DFT results

Formula; Space group; Case; Method; Change in distance of the outermost O atoms from the slab midplane on relaxation [Å]
monoclinic Al2Ge2O7(0 1 0); P21/c; terminated by 2 O, with Al beneath; r2SCAN; -0.03